r²SCAN gives tetragonal ordered Ba0.5Sr0.5AgSF (space group P4mm) a shear modulus of 28.4 GPa, a Young's modulus of 73.8 GPa, a Poisson's ratio of 0.30, a volumetric mass density of 5.64 g/cm³, an incompressibility K of 60.6 GPa and a universal anisotropy of 0.33.